DFT results

Compound, Space group, Method, Calculated E_gap [eV]
intermetallic TiNb₃, Fm3̄m, PBEsol, 0.00